- triclinic C8H7BrO2 (No. 2): HSE06+D3(BJ) (remark: doubtful) orientationally averaged effective hole mass (harmonic average) 3.564 m_e